DFT results

Bi2MnFeO6 (space group R3), +3% biaxial strain in the (0001) plane by LDA → D(E) averaged from about 0.2 eV below to about 0.2 eV above EF 0.415 states/eV per atom, near-EF spin polarization -97.02 %, highest spin moment of any atom 3.506 μB
wurtzite gallium nitride, +0.5% uniaxial strain along [11-20] by PBEsol → lattice parameter a 3.183 Å, c 5.181 Å, theoretical density 6.098 g/cm³, average nearest-neighbor distance ⟨dNN⟩ 1.946 Å, d_min(N–first shell) 1.946 Å, distance from N to its farthest first-shell neighbor 1.953 Å; vs expt.: unstrained GaN (hexagonal, P63mc): a = 3.19, c = 5.177 Å (polycrystal, powder X-ray diffraction), density 6.07 g/cm³
Hf2Ti5IrSi8 (space group Pm), +3.6% biaxial strain in the (010) plane by r2SCAN+SOC → D(E) averaged from about 0.4 eV below to about 0.4 eV above EF 0.481 states/eV per atom
GaScO₃ (space group No. 167) by PBEsol → theoretical smallest direct gap 3.155 eV